Computed values

TlCsI2Br2 [Pnna] / HSE06 / cell volume per atom: 52 Å3/atom
osmium niobium oxide OsNbO4 [Pnc2] / r²SCAN / cell volume per atom: 11 Å3/atom
Mo2P [Fm-3m] / r²SCAN / cell volume per atom: 16 Å3/atom
yttrium tungsten nitride YWN3 [Cmme] / r²SCAN / cell volume per atom: 21 Å3/atom
Si2Sb3 [Cmce] / r2SCAN+rVV10 / cell volume per atom: 28 Å3/atom
scandium indium nitride ScIn2N3 [P3m1] / r²SCAN / cell volume per atom: 15 Å3/atom
ilmenite-type VMnO3 [P-1] / r2SCAN+U / cell volume per atom: 11 Å3/atom
manganese nickel copper arsenide Mn4Ni3CuAs4 [P-43m] / r²SCAN / cell volume per atom: 15 Å3/atom